1. breakdown of CH$_2$OH already adsorbed on copper (111) into CH$_2$* and OH*: rev-vdW-DF2 (remark: not checked against measurements) reaction energy (each species adsorbed separately) -0.14 eV
2. C$_2$H$_5$ + F channel of gas-phase C$_2$H$_5$F dissociation, parent molecule: fluoroethane: r2SCAN-D4//ωB97X-D3(BJ) (remark: not checked against measurements) bond dissociation energy at 0 K 4.63 eV
3. Mo(cyclo[C(CHCH3)CHCHCHCHCH])(PhEt) adsorbed on Mo(110), PhEt: ethylbenzene: optB88-vdW//rev-vdW-DF2 (remark: the same calculation in rev-vdW-DF2 missed its lab check) formation energy (against Mo(s), CH4(g) and H2(g)) 11.62 eV
4. ordered Hf$_{0.5}$Zr$_{0.5}$O$_2$ (#2), point defect P$_{i}$, ordered phase of the alloy: DD-RSH-CAM (remark: a lower state may be missing; an unsure finite-size correction; this method missed its lab check) transition level above valence band (+5/+3) 2.63 eV, transition level below conduction band (+5/+3) 3.89 eV
5. AlCo (#221), unsupported Ø 0.78 nm nanowire with [100] axial orientation, made, 12 atoms/cell, cell formula Al$_6$Co$_6$, 300 K, I ∥ wire axis, site-projected within atomic spheres: GGA-PBEsol share of the ballistic conductance (on the undercoordinated atoms) 84.0 %
6. the gas-phase dissociative ionization e⁻ + GeH2(PMe3) → GeH2 + PMe3⁺ + 2 e⁻: PBE0-D3(BJ)//ωB97X-D3(BJ) (remark: not checked against measurements) thermochemical threshold energy at 0 K 9.20 eV
7. gaseous MeOCH2CH2OMe, name: 1,2-dimethoxyethane: binary-encounter-Bethe (BEB) theory on Hartree-Fock orbitals with an ωB97M-V threshold (remark: not checked against measurements) electron energy at the peak of the ionization cross section 84 eV
8. splitting of chemisorbed CH$_2$NCH into adsorbed CHNCH and a hydrogen adatom on Si-terminated MoSi$_2$(112) with the tetragonal structure: harmonic transition-state theory on RPBE//rev-vdW-DF2 (remark: the surface itself rearranges; the barrier may be too low, as DFT didn't follow the whole path) log10 of the forward rate constant in s⁻¹ (200 °C) -2.0, log10 of the forward rate constant in s⁻¹ (300 °C) 0.7, log10 of the forward rate constant in s⁻¹ (400 °C) 2.5, log10 of the backward rate constant in s⁻¹ (300 °C, per site at unit coverages) 4.0
9. solid Ga(dmae)2Cl, molecular crystal, space group Pna21, 4 formula units per primitive cell, an ordered model of a disordered crystal: rev-vdW-DF2 (remark: this method missed its lab check on differences between like compounds; melting and decomposition are ignored; this method overstates metal-organics' vapor pressures, on average over tenfold; this functional's sublimation energies depend on the pseudopotentials) log10 of the vapor pressure in Pa (25 °C) -2.4, log10 of the vapor pressure in Pa (75 °C) 0.2, log10 of the vapor pressure in Pa (125 °C) 2.1, log10 of the vapor pressure in Pa (175 °C) 3.6, sublimation temperature at a vapor pressure of 1 Torr 399 K
10. W(110) (clean surface), reaction Hf(NMe2)4 → Hf(NMe2)3* + NMe2* (Hf(NMe2)4 = tetrakis(dimethylamido)hafnium) at a full inhibitor layer of butanal (bound by butanal → C4H7O* + ½ H2; 4.0 per nm²), 1.48 nm² surface unit cell: r2SCAN+rVV10 (remark: not checked against measurements; a higher saddle may lie on the way; the inhibitors move aside, over an unknown barrier) transition-state energy (relative to the separated reactants) 2.38 eV, activation barrier (from the adsorbed state) 3.10 eV, shift of the transition-state energy by the inhibitor (inhibited less uninhibited surface, each at its best site) 5.97 eV
11. N_O in amorphous In-Ga-Zn-O (In:Ga:Zn = 3:1:1), 3-fold O site, pre-defect bonds to In of 2.06/2.06/2.17 Å: DD-PBE0 (remark: a learned potential made the glass; not checked against measurements, and a related check on crystals missed; a single hole may be bound too weakly; one site in one model) effective correlation energy U 0.14 eV
12. rearranged form of amorphous SiO2 with free OH, after adsorbing 0.7 HF per nm², reaction HF(g) → HF(surface, split or whole), 1.45 nm² cell: RPBE//r2SCAN+rVV10 (remark: not checked against measurements; a rebuilt layer, which a real surface needn't reach; its edge-sharing tetrahedra may be unusually reactive; one patch of a glass that a learned potential made) mean reaction energy (from zero up to this coverage) -1.65 eV